First-principles data

Crystal & System & Method & Remark & Total energy with respect to the rutile phase [meV per formula unit] \\
\hline
anatase TiO2 with 1 La for Ti and 1 V for Ti in 16 formula units & lowest arrangement found, stress-free & HSE06 on r2SCAN+rVV10 geometries & the same calculation in r2SCAN+rVV10 missed its lab check; the rutile cell is partly reconstructed; the rutile cell can't hold a distortion that may lower it; these methods wrongly put other TiO2 phases below rutile & -95.1 \\
anatase TiO2 with 2 Y for Ti and 1 W for Ti in 16 formula units & lowest arrangement found, stress-free & DFT (LDA) & the same calculation in r2SCAN+rVV10 missed its lab check; the rutile cell can't hold a distortion that may lower it; these methods wrongly put other TiO2 phases below rutile & -10.2 \\